Simulation summary

Calculations on the (0001) surface of Mg3V2O8 [R-3m] (9.1 Å film) with r²SCAN yield an E_vac − E_VBM of 7.3 eV.
With r²SCAN, we obtain for a (010)-oriented surface of Cd₃MgTe₄ [Cm, monoclinic] (d_slab = 6.9 Å) an E_vac − E_VBM of 5.8 eV.